compound, space group, case, functional, remark, result, experiment
orthorhombic MgZr2O5, Cmcm, "(001) slab, slab thickness = 15.6 Å", DFT-PBEsol, -, ionization potential 5.40 eV, -
ordered Sn0.5Ge0.5Bi2Se2Te2, -, "neutral Va_Se (site 1 of 4) in a sheet, supercell size: 28 atoms", DFT (LDA), doubtful, electron affinity (EA) 4.92 eV, -
SiGe3H, -, "freestanding sheet, F-terminated in place of the outermost H", hybrid DFT (HSE06), -, computed VBM–CBM gap 0.93 eV, -
monoclinic InPb, C2/m, "(010) slab, slab thickness = 13.7 Å", DFT-PBEsol, -, nearest-neighbor distance averaged over all atoms 3.251 angstrom; z_max − z_min of the slab's atomic positions 11.56 angstrom; shortest interatomic distance 3.222 angstrom, -
monoclinic Zn3Ta2O8, C2/c, "neutral Va_O (site 4 of 4), 26-site supercell, all Δμ = 0 relative to the elemental phases", DFT-PBE, doubtful: it includes the strain energy of another functional's geometry, E_form 4.80 eV, -
tetragonal Hf8N5, P-4m2, "neutral O_i, supercell size: 26 atoms", DFT-PBEsol, -, average DOS within approximately ±0.4 eV of the Fermi level 0.434 states/eV per atom, -
Sn (tin), -, "(110)-cut slab, t ≈ 10 Å, outermost Sn atoms replaced with Si", DFT-PBE, -, nearest-neighbor distance averaged over all atoms 2.822 angstrom; height difference Δz between the highest and lowest atoms 7.620 angstrom; first-neighbor distance from a substitutional site to the film's host atoms 2.735 angstrom, -
hexagonal Hf2S (dihafnium sulfide), P6_3/mmc, "Zr_Hf, -0.8% equibiaxial strain parallel to (0001), Zr doping level 25%", WC, -, average DOS within approximately ±0.4 eV of the Fermi level 0.475 states/eV per atom, -
InN (indium nitride), -, "(110)-cut slab, t ≈ 11 Å, outermost In atoms replaced with Al", DFT-PBEsol, -, electron affinity (EA) 4.98 eV, -
zinc-blende gallium arsenide, -, "neutral As_Ga, supercell size: 54 atoms", PW91, doubtful, total spin moment per cell 0.249 Bohr magnetons; highest spin magnetic moment among all atomic sites 0.040 Bohr magnetons, -
manganochromite (manganese chromite), -, "neutral Cr_Mn, supercell size: 28 atoms", DFT-PBE, -, total spin moment per cell 5 Bohr magnetons; highest spin magnetic moment among all atomic sites 4.249 Bohr magnetons, -
orthorhombic RhPbBi, Ima2, "(010) slab, slab thickness = 13.4 Å", revPBE, -, work function φ 3.57 eV, -
rhombohedral ScGaAl2O6, R3, "Sn_Ga, 1/4 substitution", DFT (LDA), -, computed largest energy gap near the Fermi level 3.371 eV; computed energy gap between occupied and unoccupied states 0.000 eV, -
monoclinic Zr3PtS4Te4, Pm, -, r2SCAN+D3(BJ), -, average DOS within approximately ±0.4 eV of the Fermi level 0.174 states/eV per atom, -
rhombohedral ordered CdS0.8Se0.2, R3m, "(11-20) slab, slab thickness = 6.3 Å", DFT (r2SCAN), -, γ_surf 0.47 J m-2, -
B1 scandium nitride, -, -, r2SCAN+rVV10, -, computed VBM–CBM gap 0.31 eV, band gap 0.9 eV
rhombohedral YAlO3 (yttrium orthoaluminate), R-3c, "Cd_Al, 1/8 substitution", DFT-PBE, -, computed largest energy gap near the Fermi level 4.477 eV; computed energy gap between occupied and unoccupied states 0.000 eV, -
Ga6P5As, C2, -, GLLB-SC, -, hole effective mass (harmonic mean over directions) 0.210 mₑ, -
orthorhombic BeZn2Te3, Imm2, -, PET-OMAD-S (machine-learned potential), -, mean atomic volume 25.9 Å³ per atom, -
Ge3SiO8, Cmmm, "neutral Si-on-Ge antisite (site 1 of 2), 24-atom cell", revPBE+D3(BJ), -, computed largest energy gap near the Fermi level 1.761 eV; computed energy gap between occupied and unoccupied states 1.761 eV, -
orthorhombic Cs2TeSe2, Cmc2_1, -, DFT-PBE, -, mean atomic volume 41.4 Å³ per atom, -
orthorhombic ordered Ba0.5Sr0.5Hf0.5Ti0.5O3, Pmmm, -, SevenNet-0+D3(BJ) (machine-learned potential), -, mean atomic volume 13.4 Å³ per atom, -
Ga2AlPAs2, Imm2, "(010) surface, 8.0 Å film", HSE06@PBE, -, computed VBM–CBM gap 1.80 eV, -
orthorhombic Ti2HfCN2, Immm, "(010) slab, slab thickness = 8.9 Å", DFT-PBE, -, work function φ 2.98 eV, -